Computed values

## AcRhGe₃ (I4mm)
r2SCAN results
density: 8.79 g/cm³
energy above competing phases: -69 meV/atom
cohesive energy: 4.89 eV/atom
states at Fermi level: 0.31 per eV per atom

## copper(II) metasilicate (CuSiO₃) (Pmma)
r2SCAN results
density: 3.98 g/cm³
energy above competing phases: 51 meV/atom
cohesive energy: 5.48 eV/atom

## O₂H₄I₃Cl (Pm)
r²SCAN+D4 results
density: 3.16 g/cm³
energy above competing phases: 75 meV/atom

## boric oxide (B₂O₃) (Cmcm)
r²SCAN+rVV10 results
density: 2.44 g/cm³
cohesive energy: 6.77 eV/atom
experiment: B2O3 (amorphous): density = 1.83 g/cm³ (vitreous, approximate); B2O3 (phase not stated): cohesive energy = 3145.7 kJ/mol (298.15 K, enthalpy of atomisation at 298 K)

## LiMoN₂ (R3m)
r²SCAN+rVV10 results
density: 5.70 g/cm³
cohesive energy: 4.98 eV/atom
states at Fermi level: 0.59 per eV per atom

## ordered CoSe₀.₇₅S₁.₂₅ (R3)
r²SCAN+rVV10 results
density: 5.85 g/cm³
energy above competing phases: 22 meV/atom
cohesive energy: 4.05 eV/atom
states at Fermi level: 0.28 per eV per atom

## Y₂Co₃Al (P6₃/mmc)
r2SCAN results
density: 6.30 g/cm³
energy above competing phases: 37 meV/atom
cohesive energy: 4.56 eV/atom
states at Fermi level: 0.59 per eV per atom

## SrLaNi₂O₆ (R32)
r2SCAN results
density: 6.64 g/cm³
energy above competing phases: 68 meV/atom
cohesive energy: 5.36 eV/atom
states at Fermi level: 0.13 per eV per atom

## Rb3LuBr6 (R-3c)
PBE results
density: 3.63 g/cm³
energy above competing phases: -41 meV/atom
cohesive energy: 3.32 eV/atom

## Li₁₃Sn₅ (P3̄m1)
r2SCAN results
density: 3.50 g/cm³
energy above competing phases: -1 meV/atom
cohesive energy: 2.48 eV/atom
states at Fermi level: 0.17 per eV per atom
experiment: density = 3.46 g/cm³

## thorium oxydifluoride (ThOF₂) (P3̄c1)
r2SCAN results
density: 9.14 g/cm³
energy above competing phases: -3 meV/atom
cohesive energy: 6.98 eV/atom
experiment: ThOF2 (phase not stated): density = 9.1 g/cm³

## ThIn (I41/amd)
r2SCAN results
density: 9.50 g/cm³
energy above competing phases: 23 meV/atom
cohesive energy: 4.56 eV/atom
states at Fermi level: 0.65 per eV per atom

## La₂Zn₁₇ (R3̄m)
PBE results
density: 7.19 g/cm³
energy above competing phases: -3 meV/atom
cohesive energy: 1.70 eV/atom
states at Fermi level: 0.24 per eV per atom

## scandium tungstate (Sc₂W₃O₁₂) (R32)
r2SCAN results
density: 4.35 g/cm³
energy above competing phases: 25 meV/atom
cohesive energy: 6.66 eV/atom
experiment: Sc2W3O12 (Pbcn): density = 4440 kg/m³

## AuScF8 (C2/m)
r²SCAN+rVV10 results
density: 3.91 g/cm³
energy above competing phases: 9 meV/atom
cohesive energy: 3.80 eV/atom

## Rb₃Mn₂Cl₇ (I4/mmm)
r²SCAN+U results
density: 3.02 g/cm³
energy above competing phases: -1 meV/atom
experiment: density = 3.01 g/cm³ (Sr3Ti2O7 type, immersion)

## Ti2TaNb3 (P4/mmm), no spin
PBE results
density: 8.65 g/cm³
cohesive energy: 6.55 eV/atom
states at Fermi level: 2.03 per eV per atom

## Ta₇W₉Mo₂ (P3̄m1)
r2SCAN results
density: 17.32 g/cm³
cohesive energy: 7.84 eV/atom
states at Fermi level: 0.43 per eV per atom

## K₂CuMnF₈ (P4/m)
r2SCAN results
density: 3.39 g/cm³
energy above competing phases: 64 meV/atom
cohesive energy: 3.97 eV/atom

## Nb2MnSi2 (P4/mbm)
r2SCAN results
density: 6.58 g/cm³
cohesive energy: 5.70 eV/atom
states at Fermi level: 0.237 per eV per atom

## AgNiF₃ (R3̄c)
r²SCAN+U results
density: 6.10 g/cm³
energy above competing phases: -6 meV/atom

## LiMnFeF₆ (P2₁)
r²SCAN+U results
density: 3.58 g/cm³
energy above competing phases: 47 meV/atom

## WMo₂BC (Cmcm)
r2SCAN results
density: 11.40 g/cm³
energy above competing phases: 49 meV/atom
cohesive energy: 6.84 eV/atom
states at Fermi level: 0.42 per eV per atom

## Pd₂AgTe (Fm3̄m)
r²SCAN+rVV10 results
density: 10.72 g/cm³
energy above competing phases: 84 meV/atom
cohesive energy: 3.83 eV/atom
states at Fermi level: 0.38 per eV per atom